DFT results

## α-quartz SiO2 (P3221), Sn on Si's site next to interstitial O, charge +2, spin 1, about C1 symmetry, nucleus: Sn with 5 O at 1.88 to 2.39 Å, part of the defect, 3.42 Å from the atom with the most spin
PBEsol on HSE06 geometries results
local spin population from Voronoi analysis: 0.000 electrons

## 3C-SiC, nearest-neighbor O_C–V_Si pair, 3C polytype, charge 0, spin 1, about C3v symmetry, nucleus: Si with 4 C at 1.83 to 1.91 Å, 1.83 Å from the atom with the most spin, mean of 6 alike
HSE06 hybrid DFT results
local spin population from Voronoi analysis: 0.009 electrons
l = 0 projected spin population in the atom's PAW sphere: -0.002 electrons
p-orbital spin population in the atom's PAW sphere: -0.004 electrons
atomic d spin population ρ_d (PAW sphere): 0.009 electrons

## diamond cubic Si, Mg_Si, charge 0, spin 1, about C3v symmetry, nucleus: Si with 4 Si at 2.32 to 2.36 Å, 2.32 Å from the atom with the most spin, mean of 3 alike
r2SCAN on HSE06 geometries results
local spin population from Voronoi analysis: 0.011 electrons

## monoclinic HfO2 (P21/c), N on O's site next to interstitial H, charge -1, spin 1/2, on the O site with 3 Hf at a mean 2.08 Å, about C1 symmetry, nucleus: Hf with 7 O at 2.06 to 2.24 Å, 3.38 Å from the atom with the most spin
HSE06 hybrid DFT results
remark: this charge is never the stable one
local spin population from Voronoi analysis: 0.034 electrons
l = 0 projected spin population in the atom's PAW sphere: 0.001 electrons
atomic d spin population ρ_d (PAW sphere): 0.033 electrons

## beta-Si3N4 (P63/m), Mg on Si's site next to O on N's site, charge 0, spin 1/2, on the N site with 3 Si at a mean 1.74 Å, about C1 symmetry, nucleus: Si with 4 N at 1.72 to 1.74 Å, 1.74 Å from the atom with the most spin, the lower in isotropic coupling's size of 2 such
PBEsol on HSE06 geometries results
local spin population from Voronoi analysis: 0.006 electrons